GaTe, two-dimensional crystal by hybrid DFT (HSE06) -> E_vac − E_VBM 5.74 eV
InSe, sheet, -0.75% biaxial strain in its plane by DFT (LDA) -> E_vac − E_VBM 6.10 eV
WMoS4, sheet by DFT (PBEsol) -> E_vac − E_VBM 5.89 eV
P, two-dimensional crystal by DFT (r2SCAN) -> E_vac − E_VBM 5.21 eV
GeBi2Te4, two-dimensional crystal, uniaxial strain of -1% in the sheet plane, transverse to the shortest primitive vector by DFT (PBE) (remark: doubtful) -> E_vac − E_VBM 4.60 eV
SbInSe2Te, two-dimensional crystal by HSE06@PBE (remark: doubtful) -> E_vac − E_VBM 5.36 eV
CdI2, sheet, +1% biaxial strain in its plane by PW91 -> E_vac − E_VBM 6.51 eV
InGaSSe, two-dimensional crystal by DFT (r2SCAN) (remark: doubtful) -> E_vac − E_VBM 6.16 eV
WTe2, two-dimensional crystal, both in-plane lattice constants changed by +3% by SCAN -> E_vac − E_VBM 4.95 eV
HfSTe, sheet, +1.2% biaxial strain in its plane by DFT (PBE) (remark: doubtful) -> E_vac − E_VBM 4.74 eV
SnSSe, two-dimensional crystal by DFT (r2SCAN) (remark: doubtful) -> E_vac − E_VBM 6.71 eV
TiSn2S6, two-dimensional crystal by revTPSS -> E_vac − E_VBM 6.52 eV
In2TeSe, two-dimensional crystal, uniaxial strain of +2% in the sheet plane, transverse to the shortest primitive vector by DFT (PBEsol) (remark: doubtful) -> E_vac − E_VBM 5.32 eV
Bi3AsSeSTe4, two-dimensional crystal by PBE+D3 (remark: doubtful) -> E_vac − E_VBM 5.23 eV
CaSnF2I2, two-dimensional crystal by DFT (PBEsol) (remark: doubtful) -> E_vac − E_VBM 5.90 eV
CdMnCl4, two-dimensional crystal, both in-plane lattice constants changed by +2.4% by DFT (r2SCAN) -> E_vac − E_VBM 6.98 eV
FeGaO2I2, two-dimensional crystal by DFT (PBEsol) (remark: doubtful) -> E_vac − E_VBM 5.29 eV
CeOS, two-dimensional crystal by DFT (PBEsol) (remark: doubtful: the smearing may have much effect on the result) -> E_vac − E_VBM 6.10 eV
Sb2Se2Te, two-dimensional crystal, both in-plane lattice constants changed by -0.8% by HSE06@PBE (remark: doubtful) -> E_vac − E_VBM 5.38 eV
Bi2SeTe2, two-dimensional crystal by hybrid DFT (HSE06) -> E_vac − E_VBM 5.87 eV
Bi2Sb4Te9, two-dimensional crystal by HSEsol -> E_vac − E_VBM 5.35 eV
PbSe, two-dimensional crystal, uniaxial strain of +1% in the sheet plane, transverse to the shortest primitive vector by DFT (LDA) -> E_vac − E_VBM 4.59 eV
BiSbS3, two-dimensional crystal, both in-plane lattice constants changed by +0.8% by DFT (PBE) (remark: doubtful) -> E_vac − E_VBM 6.22 eV
WSe2, two-dimensional crystal by DFT (r2SCAN) -> E_vac − E_VBM 5.34 eV
Ge2SSe, two-dimensional crystal by hybrid DFT (HSE06) -> E_vac − E_VBM 4.45 eV
SnO, two-dimensional crystal by DFT (PBE) -> E_vac − E_VBM 5.06 eV
Ga3SbTe6, sheet by hybrid DFT (HSE06) (remark: doubtful) -> E_vac − E_VBM 5.11 eV
SnBiInSe4, sheet by HSE03 (remark: doubtful) -> E_vac − E_VBM 5.97 eV
In2SeS, two-dimensional crystal by HSE06@PBE (remark: doubtful) -> E_vac − E_VBM 6.78 eV
Bi2S3, two-dimensional crystal by vdW-DF -> E_vac − E_VBM 6.64 eV
TlGaSSe, two-dimensional crystal by revPBE (remark: doubtful) -> E_vac − E_VBM 5.34 eV
In6TeS2Se3, sheet, +1.2% biaxial strain in its plane by HSE06@PBE (remark: doubtful) -> E_vac − E_VBM 6.27 eV